At the GGA-PBEsol level, Ta₃Be₂ [P4/mbm] (remark: not checked against measurements; the phonons aren't converged) shows a resistivity–mean free path product for transport along a, constant-λ approximation of 11.1 ×10⁻¹⁶ Ω m², a ρ₀λ product along c (constant mean free path approximation) of 7.03 ×10⁻¹⁶ Ω m² and an orientation-averaged ρ₀λ figure of merit in the constant-mean-free-path approximation of 9.29 ×10⁻¹⁶ Ω m².

According to HSE, a C substitutional on O adjacent to a Sn substitutional on Si in α-quartz SiO₂ [P3₂21] (charge +1, spin 1/2, about C1 symmetry, nucleus: O with 1 Si at 1.61 Å and 1 Sn at 1.97 Å, 2.83 Å from the atom with the most spin) (remark: this charge is never the stable one) has a p-orbital spin population in the atom's PAW sphere of 0.001 electrons.

According to ωB97M-V//ωB97X-D3(BJ), the gas-phase DEA pathway from TiF(OH)₂ to the fragment anion OH⁻ and its neutral counterpart TiF(OH) (remark: not checked against measurements) has an E_th (thermochemical, 0 K) of 3.40 eV.

According to r²SCAN, a Zn atom (bonded to 4 O; to 3 O without the defect; 2.94 Å from the defect) at interstitial H (charge -1; as H on metal; nearest metals In at 1.8 Å, In at 2.1 Å, Zn at 2.9 Å, In at 3.4 Å and In at 3.5 Å) in a-InGaZnO₄ at a low density of 5.53 g/cm³ (remark: such values missed their lab check; a learned potential made the glass; usually not the lowest form at this charge; the sign means little, as η is near 1) has a ⁶⁷Zn quadrupole coupling constant (C_Q) of 44.4 MHz and a quadrupolar asymmetry of 0.95.

At the ωB97M-V//PBE0-D3(BJ) level, gaseous PbEt2 shows a ground-state 2S+1 of 1.

At the PBE0-D3(BJ)//ωB97X-D3(BJ) level, gaseous MoCl5(NCO) (name: pentachloro(isocyanato)molybdenum) (remark: not checked against measurements) shows a first vertical ionization energy of 10.54 eV, an adiabatic ionisation potential (AIP) for forming the rearranged cation of 9.10 eV, a vertical electron affinity EA_v of 4.39 eV, an adiabatic electron affinity EA_ad of 4.71 eV and a vertical detachment energy (VDE) of the anion of 4.76 eV.

At the PBE0-D3(BJ)//ωB97X-D3(BJ) level, gaseous Se(iPr)2 (name: diisopropylselenium) (remark: not checked against measurements; the ion is at best metastable) shows an EA_ad (anion is a loosely bound fragment complex) of -0.40 eV and a VDE (anion optimizes to a loose complex of fragments) of 1.93 eV.

According to r2SCAN+rVV10, the 8-formula-unit CaTiO₃ perovskite supercell with 1 Ge substituted for Ti (space group P1̄, zero stress) (remark: not checked against measurements) has an average bond length d_av of Ca of 2.464 Å, a shortest bond distance involving calcium of 2.322 Å, an effective coordination number of Ca of 7.8, a largest Ca displacement magnitude u_max from ideal positions of 0.24 Å, an average bond length d_av of Ti of 1.951 Å and a shortest bond distance involving titanium of 1.936 Å.

At the PBE0-D3(BJ)//ωB97X-D3(BJ) level, CrO₂(OH) → CrO₂ + OH (gas phase) (remark: not checked against measurements; the double hybrid and the other functionals disagree) shows a bond dissociation energy D_0 of 3.83 eV.

At the r2SCAN+rVV10 level, a free-standing ZrO₂ slab (parent phase: monoclinic P21/c, orientation: (010), cation layers: 6) (bare slab subjected to a biaxial strain of +1.5%) (remark: not checked against measurements) shows a ⟨d_bond⟩ in cation layer 1 from the surface (both faces averaged) of 2.106 Å, a ⟨d_bond⟩ in cation layer 2 from the surface (both faces averaged) of 2.157 Å and a ⟨d_bond⟩ in cation layer 3 from the surface (both faces averaged) of 2.145 Å.

At the transition-state theory on optB88-vdW//r2SCAN+rVV10 level, H2O adsorbed on a full inhibitor layer of trimethoxy(propyl)silane (bound by Si(nPr)(OMe)3 + H* → SiC5H13O2* + CH4O; 2.0 per nm²) on amorphous TiO2 with 4.1 OH per nm² (1.46 nm² cell) (remark: r2SCAN+rVV10 missed its lab check on layers' densities and losses; one patch of a glass that a learned potential made; the reference surface relaxed to a lower form) shows an Arrhenius activation energy of molecular desorption at 250 °C of 0.72 eV, a log10 of the molecular desorption rate constant in s⁻¹ at 150 °C of 7.5, a log10 of the molecular desorption rate constant in s⁻¹ at 250 °C of 9.2, a log10 of the molecular desorption rate constant in s⁻¹ at 350 °C of 10.3 and a log10 of the molecular desorption rate constant in s⁻¹ at 450 °C of 11.1.

According to r²SCAN, a Ga atom (bonded to 4 O; 3.91 Å from the defect) at an O vacancy holding one H (charge +1; as H on metal; the missing O was bonded to 2 In and 2 Zn; nearest metals In at 2.1 Å, In at 2.3 Å, Zn at 2.5 Å, Zn at 3.1 Å and In at 3.7 Å) in a-In–Ga–Zn–O with cation ratio In:Ga:Zn = 2:1:2 (remark: not checked against measurements; a learned potential made the glass; without the cell's charged background, about 0.2 eV higher per unit of positive charge; with the core hole its sign may differ) has an initial-state Ga 1s binding energy relative to the average for gallium in the defect-free film of -0.16 eV and a Ga 1s BE shift (initial state only, same atom, defective minus pristine) of 0.07 eV.

At the r²SCAN level, an O atom (bonded to 3 Ga; 3.97 Å from the defect) at an O vacancy holding one H (charge -1; as H on metal; the missing O was bonded to 1 In and 3 Ga; nearest metals Ga at 1.5 Å, Ga at 2.1 Å, Ga at 2.1 Å, In at 2.3 Å and In at 3.5 Å) in amorphous In-Ga mixed oxide with a molar In-to-Ga ratio of 1:5 (remark: not checked against measurements; a learned potential made the glass; metals trap two of the electrons, and in HSE06 such forms are almost never as stable as charge +1; without the cell's charged background, about 0.2 eV higher per unit of positive charge; with the core hole its sign may differ) shows an initial-state O 1s binding energy relative to the average for oxygen in the defect-free film of -0.10 eV and an O 1s BE shift (initial state only, same atom, defective minus pristine) of -0.07 eV.

According to HSE06 (relaxed in HSE06), O interstitial in amorphous In-Ga-Zn-O (In:Ga:Zn = 10:1:1) (remark: a learned potential made the glass; not checked against measurements, and a related check on crystals missed) has a site-to-site standard deviation of the 0/-2 thermodynamic transition level of 0.17 eV, a site-to-site standard deviation of the 0/-1 thermodynamic transition level of 0.37 eV, a site-to-site standard deviation of the -1/-2 thermodynamic transition level of 0.19 eV, a σ[ε(0/-2) − E_V] over sites of 0.15 eV, a σ[ε(0/-1) − E_V] over sites of 0.33 eV and a σ[ε(-1/-2) − E_V] over sites of 0.22 eV.

At the rev-vdW-DF2 level, adsorbed MoOI₂ on Si-terminated Mo₅Si₃(110) shows an adsorption zero-point energy difference, adsorbed minus free state of 0.04 eV, a total net Bader charge summed over the adsorbate atoms of -1.29 e, a ΔΦ_ads at an area of 1.01 nm² per adsorbate of -0.31 eV and a highest harmonic vibrational frequency of the adsorbate of 641 cm-1.

At the HSE06 ΔSCF level, an Al atom (bonded to 4 O at 1.71 to 1.86 Å; 2.3 Å from the defect's centre; 2.8 Å into the amorphous Al2O3 from the interface) at interstitial H (charge +1; 4.0 Å into the amorphous Al2O3 from the interface) in a stack of amorphous Al₂O₃ film on amorphous SiO₂ (remark: atoms' shifts narrowly missed their lab check; one small model of the interface; the frozen core made Al's shifts 12% off in test molecules) shows an Al 2p core-level shift (CLS) referenced to the same atom in the defect-free cell of 1.48 eV.

At the r2SCAN+rVV10 level, hexafluoroacetylacetone (enol) adsorbed on Ru(0001), with a full layer of H in fcc hollows (intact molecule, surface coverage 0.99 nm^-2) (remark: not checked against measurements) shows an E_ad (negative values indicate attraction to the surface) of -0.68 eV.

According to LDA, P21/c-phase Hf₀.₅Zr₀.₅O₂ with 3.12% of cation sites La, 3.12% of cation sites Ga and 1.56% of O sites vacant to compensate charge (zero stress, one Hf₁₅Zr₁₅LaGaO₆₃ special quasirandom structure (SQS)) (remark: not checked against measurements) has a total energy relative to the ferroelectric orthorhombic phase (Pca21) of -22.5 meV per formula unit.

According to ωB97M-V//ωB97X-D3(BJ), the gas-phase dissociation SiH(NHtBu)⁺ → Si(NHtBu) + H⁺ (remark: not checked against measurements) has a dissociation energy D_0 of 8.75 eV.

According to r2SCAN+rVV10, HCl adsorbed on GaN(0001) with OH on 3/4 of the top Ga atoms and H₂O on the remaining 1/4 (intact molecule, surface coverage 0.95 nm^-2) (remark: not checked against measurements; the slab has an unscreened polarization field; the surface is metastable, as it has a lower form; at best metastable, as a reacted form is lower in r2SCAN+rVV10) has an E_ad (negative values indicate attraction to the surface) of -0.47 eV.

According to vdW-DF2, O₃ on W(110) with one threefold-hollow O per two surface W atoms in a (2×1) arrangement (coverage 0.88 per nm², reacted: split into 3 × O (on W), 2 O-O bonds opened) (remark: not checked against measurements) has a reactive adsorption energy from the gas (negative if exothermic) of -12.21 eV.

At the r²SCAN level, an Os substitutional on Si in β-Si₃N₄ (charge-state-specific ground-state geometry) (remark: not checked against measurements) shows a charge-state +1 relaxation volume, Fermi level pinned to the valence band edge of 7.1 Å^3 and an Ω_rel for q = +1 with E_F at the conduction-band minimum of 9.4 Å^3.

According to r²SCAN, the Al-C pair (Al on Mo's site and interstitial C) in Mo [Im-3m] (108-site supercell, 3.53 Å apart, sharing 2 host neighbours, C beside 6 Mo) has a relaxation volume difference ΔΩ_rel (pair minus sum of isolated defects) of 0.0 Å^3, a maximum host-atom displacement of 0.38 Å, an Al Bader charge of 1.04 e, a nearest Al–Mo separation of 2.75 Å, an off-center displacement of Al of 0.01 Å and a C Bader charge of -1.49 e.

According to r2SCAN on r2SCAN+rVV10 geometries, the reaction Al-O + HF → Al-F + H-O of one molecule with one Al-O bond in amorphous-phase Zr₂Al₂O₇ (single typical site, bond length 1.85 Å, target Al coordination: 6 O, leaving O coordination: 2 Al and 1 Zr, angles to the bond at O: 111°, 114°) (remark: the same calculation in r2SCAN+rVV10 missed its lab check on reaction energies; a learned potential made the glass; other bonds change too; the search is unsure in glasses with a metal; the molecule falls apart with no barrier; the attacked bond doesn't fully break) has an E(product) − E(empty glass) − E(free molecule) of -0.34 eV.